Computed values

Sr2Zn3Si in Fmmm | r²SCAN | plasma frequency 3.07 eV | rms Fermi velocity 4.89 ×10⁵ m/s | resistivity times mean free path 28.3 ×10⁻¹⁶ Ω m² | lowest plasma frequency 1.66 eV | highest plasma frequency 3.58 eV | resistivity times mean free path along best axis 20.9 ×10⁻¹⁶ Ω m²
InCrSbF6 in P1 | r²SCAN+U+rVV10 | volume 15.9 Å³/atom